Within r2SCAN with a full core hole, an O atom (of a hydroxyl; neighbours Ga at 1.87 Å (which has 5 O), Zn at 2.05 Å (4 O); H at 1.022 Å; 1.02 Å from the defect) at interstitial H (charge +1; as a hydroxyl; nearest metals Ga at 2.4 Å, Ga at 2.5 Å, Zn at 2.6 Å, Zn at 2.7 Å and Ga at 2.9 Å) in amorphous multicomponent oxide with In, Ga and Zn cations in a mole ratio of 1:3:6 (1 eV broadening, energies calibrated against the measured ZnO peak) (remark: not checked against measurements; a learned potential made the glass) is found to have a peak cross-section of the O K-edge absorption (1st of 3 peaks) of 0.72 Mb, a peak cross-section of the O K-edge absorption (2nd of 3 peaks) of 0.71 Mb and a peak cross-section of the O K-edge absorption (3rd of 3 peaks) of 1.51 Mb.